Simulation summary

[r2SCAN-L] Cu₃S₂ (space group R32, no. 155): N(E) within ~0.2 eV of EF = 1.051 states/eV per atom